First-principles data

We ran DFT (PBEsol) on the Mg4Pt2PdAu(10-10) surface (space group R-3m, rhombohedral) (d_slab = 6.5 Å) and found that its γ_surf is 1.41 J m-2. When neutral interstitial H (H_{i}) in Pt4Au5 (space group I4/mmm, tetragonal) (27 atoms per supercell) is calculated with r²SCAN+rVV10+SOC, the D(E) averaged from about 0.4 eV below to about 0.4 eV above E_F is 0.606 states/eV per atom. When a neutral Zn-site vacancy (VZn) in RbKZnGe (space group Amm2, orthorhombic) (vs. pure elements, 32 atoms/cell) is calculated with AM05 (remark: doubtful: it includes the strain energy of another functional's geometry), the formation energy is 1.06 eV. When a Se substitutional on B (SeB) in Ir3NiB3 (space group R-3, rhombohedral) (16.7% Se doping) is calculated with PBEsol+DMFT, the maximum dynamically screened moment of a d shell in the paramagnetic state is 0.077 Bohr magnetons and the maximum instantaneous local moment of a d shell is 1.051 Bohr magnetons. When the (11-20) surface of SrBeSbH (space group P3m1) (4.2 Å film) is calculated with HSE06 hybrid DFT, the theoretical band-gap energy is 2.01 eV. When ZrTiFe4Zn40 (space group F-43m, cubic) is calculated with r2SCAN meta-GGA, the speed of sound (shear waves, polycrystal) is 2.937 km/s and the Debye temperature (elastic) is 403.6 K. When RuNiPt4 (space group Amm2, orthorhombic) is calculated with r2SCAN meta-GGA (remark: doubtful: a missing or small moment may come from starting with too little spin, or none), the enthalpy of mixing ΔH_mix from the Amm2 end members RuNi5 and RuPt5 is -82.21 meV/atom. We ran HISS on InGa2N2As (space group Imm2) and found that its D(E) averaged from about 0.4 eV below to about 0.4 eV above E_F is 0.055 states/eV per atom. We ran RS-DDH on Ba2N6BrCl (space group Pm, monoclinic) and found that its median optical excitation energy is 10.50 eV. We ran HSE06 hybrid DFT on ordered BaAs2.5P0.5 (space group Cm, monoclinic) and found that its ρ is 5.126 g cm⁻³, its average nearest-neighbour interatomic distance is 2.587 Å, its a is 11.95 Å, its cell length b is 8.022 Å, its unit-cell parameter c is 5.007 Å and its lattice angle β of the conventional cell is 113.3 degrees. We ran SG4 on an Y substitutional on La (YLa) in La2Au4ZnGa3 (space group C222, orthorhombic) (1 of 6 replaced) and found that its D(E) averaged from about 0.4 eV below to about 0.4 eV above E_F is 0.549 states/eV per atom. We ran r2SCAN meta-GGA on Rh4CoGa5 (space group P4/mmm, tetragonal) (remark: doubtful) and found that its ΔE_f is -0.62 eV/atom. We ran DFT (PBEsol) on MnCo3Al2 (space group P4/mmm, tetragonal) and found that its D(E) averaged from about 0.2 eV below to about 0.2 eV above E_F is 0.567 states/eV per atom, its spin polarisation in the vicinity of the Fermi level is 78.47 %, its Hill shear modulus is 115.7 GPa, its Young's modulus (Voigt–Reuss–Hill average) is 291.6 GPa, its stiffness matrix element C11 is 310.7 GPa and its stiffness matrix element C12 is 144.7 GPa. When RbKPtTe2 (space group Imm2, orthorhombic) is calculated with AM05 (remark: doubtful), the m_e* is 0.40 m_0. We ran DFT (PBEsol) on neutral interstitial Ar (Ar_{i}) in Zr6MnS2 (space group P31m, trigonal) (27 atoms per supercell) (remark: doubtful) and found that its total spin magnetic moment of the cell is 0.000 Bohr magnetons. When a neutral Pt-on-vanadium antisite (Pt_{V}) in V2Pt3 (space group I4/mmm, tetragonal) (25 atoms per supercell) is calculated with r2SCAN meta-GGA, the mean radial displacement of the defect's first coordination shell (positive outward) is 0.026 Å and the maximum change in position of a host atom is 0.043 Å. When the Sc3ZnAl3Si2(10-10) surface (space group P-62m, hexagonal) (d_slab = 17.4 Å) is calculated with WC (remark: doubtful: it includes the strain energy of another functional's geometry), the γ_surf is 1.53 J m-2. When SrCrMn2F8 (space group Cmmm, orthorhombic) is calculated with PBEsol+DMFT (remark: not the ground state), the theoretical band-gap energy is 3.72 eV. When a neutral N vacancy (next to 1 Al, 2 Sc and 3 Y) in Y3Sc4AlN8 (space group P2) (32-atom cell) is calculated with mBJ, the theoretical widest band gap in the vicinity of the Fermi level is 0.458 eV and the theoretical energy gap between occupied and unoccupied states is 0.000 eV. When the (100) surface of Pb2SnSSe2 (space group Imm2) (8.4 Å film) is calculated with r2SCAN meta-GGA, the electron affinity is 3.40 eV. We ran r2SCAN meta-GGA on Ag substituting for Mo in TiNbMo2 (space group P4/mmm) (1 in 16) and found that its D(E) averaged from about 0.4 eV below to about 0.4 eV above E_F is 1.041 states/eV per atom. We ran DFT-LDA on the (10-10) surface of Zr2Ga (space group P63/mmc) (12.5 Å film) (remark: doubtful: it includes the strain energy of another functional's geometry) and found that its γ_surf is 2.17 J m-2. When the (100) surface of ZrCoSi (space group Pnma) (9.6 Å film) is calculated with DFT (PBEsol), the D(E) averaged from about 0.2 eV below to about 0.2 eV above E_F is 0.718 states/eV per atom. When a (100) surface slab of Ba3Al2GeSi (around 11 Å in thickness, indices relative to the ordered structure's axes, outermost Al exchanged for Mg) is calculated with r2SCAN meta-GGA, the D(E) averaged from about 0.2 eV below to about 0.2 eV above E_F is 0.673 states/eV per atom. We ran r²SCAN+SOC on ScPdGa4 (space group P2_1/m, monoclinic) and found that its D(E) averaged from about 0.4 eV below to about 0.4 eV above E_F is 0.271 states/eV per atom. When the Ba2H3I(11-20) surface (space group P-3m1, trigonal) (d_slab = 6.7 Å) is calculated with WC, the theoretical band-gap energy is 2.47 eV. When a neutral Os-site vacancy (VOs) in OsClBr3 (space group Cc, monoclinic) (30 atoms per supercell) is calculated with rVV10, the theoretical energy gap between occupied and unoccupied states is 0.000 eV. When a P substitutional on Mg (PMg) in magnesium aluminium oxide (space group Cmcm, orthorhombic) (1 of 10 replaced) is calculated with r²SCAN+D3(BJ)-ATM, the total spin magnetic moment of the cell is 1 Bohr magnetons and the largest local spin magnetic moment μ_spin is 0.268 Bohr magnetons. We ran DFT (PBEsol) on Sr2NiMoO6 (space group Fm-3m) and found that its ρ is 5.930 g cm⁻³, its average nearest-neighbour interatomic distance is 2.089 Å, its a is 7.814 Å and its average nearest-neighbor distance around Sr (CN = 12) is 2.763 Å. We ran HSE06 hybrid DFT on Ba2BiNbO6 (space group C2/m, monoclinic) and found that its ΔE_f is -2.50 eV/atom. When a neutral Nb-site vacancy (VNb) in NbPd6Cu (space group P4/mmm, tetragonal) (32 atoms per supercell) is calculated with DFT-LDA, the D(E) averaged from about 0.4 eV below to about 0.4 eV above E_F is 0.962 states/eV per atom. When a neutral Se-site vacancy (VSe) in a sheet of Hf2SnSe6 (36 atoms per supercell) is calculated with DFT (PBEsol), the ionisation energy is 5.76 eV.